Simulation summary

rev-vdW-DF2 predicts that calcium astatide (CaAt2) (P-3m1) ((0001) plane strained biaxially by +3%) has a theoretical minimum direct band gap of 2.655 eV.
WC predicts that CsCaBiBr6 (P-31c) (remark: doubtful) has an effective mass of electrons of 2.36 m₀.
DFT (PBEsol) gives IrCo7 (Fm-3m) a density of states within about 0.2 eV of the Fermi energy of 1.270 states/eV per atom, a spin polarization near the Fermi level of -51.83 % and a largest local magnetic moment (spin contribution) of 1.921 μ_B.
HSE12s predicts that YCuO3 (R-3c) (+0.8% biaxial strain in the (0001) plane) has a theoretical bandgap of 0.0 eV.
DFT (r2SCAN) predicts that RuMo3 (P2_1/m) (at 12 GPa) has a length of lattice vector a of 5.366 Å, a b of 2.709 Å, a c-axis length of 8.107 Å, a density of 10.96 g/cc, an average distance from each atom to its closest neighbor of 2.623 Å and a shortest Mo nearest-neighbour distance of 2.595 Å.
optB88-vdW predicts that Nb5Cd (Cmmm) has a density of states within about 0.2 eV of the Fermi energy of 0.945 states/eV per atom.
hybrid DFT (HSE06) gives BaFe2As4O14 (C2/c) (remark: not the ground state) a theoretical bandgap of 3.8 eV.
DFT (PBEsol) gives MnFe2Pt (I-4m2) (remark: not the ground state) a total magnetic moment per atom of 0.8 μB/atom.